Calculated properties

BaZn5 (space group Cmcm), r2SCAN structure, axes c < b < a | PBEsol + Boltzmann transport with a constant mean free path (remark: not checked against measurements) | transverse orbital magnetoresistance ratio averaged over three axes for field times mean free path of 100 T nm: 3.9 % | transverse orbital magnetoresistance ratio averaged over three axes for field times mean free path of 1000 T nm: 78 % | orbital contribution to the longitudinal magnetoresistance at Bλ = 100 T nm, averaged over x, y and z: 1.5 % | orbital contribution to the longitudinal magnetoresistance at Bλ = 1000 T nm, averaged over x, y and z: 24 %
Zr2CS MAX phase, r2SCAN structure | PBEsol + Boltzmann transport with a constant mean free path (remark: not checked against measurements) | transverse orbital magnetoresistance ratio averaged over three axes for field times mean free path of 100 T nm: 3.3 % | transverse orbital magnetoresistance ratio averaged over three axes for field times mean free path of 1000 T nm: 110 % | orbital contribution to the longitudinal magnetoresistance at Bλ = 100 T nm, averaged over x, y and z: 1.5 % | orbital contribution to the longitudinal magnetoresistance at Bλ = 1000 T nm, averaged over x, y and z: 28 %
padmaite (PdBiSe), r2SCAN structure | r2SCAN + Boltzmann transport with a constant mean free path (remark: not checked against measurements) | transverse orbital magnetoresistance ratio averaged over three axes for field times mean free path of 100 T nm: 1.8 % | transverse orbital magnetoresistance ratio averaged over three axes for field times mean free path of 1000 T nm: 72 % | orbital contribution to the longitudinal magnetoresistance at Bλ = 100 T nm, averaged over x, y and z: 0.98 % | orbital contribution to the longitudinal magnetoresistance at Bλ = 1000 T nm, averaged over x, y and z: 24 %
Heusler AlHfPd2 (space group No. 225), r2SCAN structure | PBEsol + Boltzmann transport with a constant mean free path (remark: not checked against measurements; the lattice has imaginary phonons at 295 K in one or more functionals) | transverse orbital magnetoresistance ratio averaged over three axes for field times mean free path of 100 T nm: 1.3 % | transverse orbital magnetoresistance ratio averaged over three axes for field times mean free path of 1000 T nm: 42 % | orbital contribution to the longitudinal magnetoresistance at Bλ = 100 T nm, averaged over x, y and z: 0.77 % | orbital contribution to the longitudinal magnetoresistance at Bλ = 1000 T nm, averaged over x, y and z: 12 %